According to an optimally tuned hybrid (PBE-based), rock-salt AgBr has a tuned amount of Fock exchange in the short range of 36.6 % and a WF spread Ω for the orbital used to tune the hybrid of 1.90 Å².
At the an optimally tuned hybrid (PBE-based) level, CdSb2O6 (P-31m) shows a tuned amount of Fock exchange in the short range of 25.3 % and a WF spread Ω for the orbital used to tune the hybrid of 0.86 Å².
At the an optimally tuned hybrid (PBE-based) level, Mo3O2S7 (Amm2, orthorhombic) shows a tuned amount of Fock exchange in the short range of 4.4 % and a WF spread Ω for the orbital used to tune the hybrid of 4.12 Å².
At the an optimally tuned hybrid (PBE-based) level, CdSnF6 (R-3) shows a tuned amount of Fock exchange in the short range of 41.5 % and a WF spread Ω for the orbital used to tune the hybrid of 0.56 Å².
At the an optimally tuned hybrid (PBE-based) level, TlCl (Pm-3m) shows a tuned amount of Fock exchange in the short range of 35.8 % and a WF spread Ω for the orbital used to tune the hybrid of 1.95 Å².
At the an optimally tuned hybrid (PBE-based) level, zircon-type TaBO4 shows a tuned amount of Fock exchange in the short range of 27.0 % and a WF spread Ω for the orbital used to tune the hybrid of 0.98 Å².
At the an optimally tuned hybrid (PBE-based) level, NaGe2N3 (Cmc2_1, orthorhombic) shows a tuned amount of Fock exchange in the short range of 23.8 % and a WF spread Ω for the orbital used to tune the hybrid of 1.45 Å².
At the an optimally tuned hybrid (PBE-based) level, CaPtF6 (R-3, rhombohedral) shows a tuned amount of Fock exchange in the short range of 42.1 % and a WF spread Ω for the orbital used to tune the hybrid of 2.42 Å².